PBEsol (partly with r2SCAN force constants) + T-matrix and Boltzmann transport predicts that substitutional Zn on the Si site (Zn$_{Si}$) in β-SiC (neutral, 2 unpaired electrons, 1e20 defects/cm³) (remark: the same calculation in r2SCAN missed its lab check; leaves out scattering by the defect's spin or reorientation; may not be converged in the phonon mesh; rough, as its spin state depends on the k-points) has a lattice thermal conductivity κ$_{L}$ at room temperature in the mass-only approximation for defect scattering of 270 W/m-K and a phonon thermal conductivity at room temperature with defect-induced force-constant changes but no mass difference of 203 W/m-K.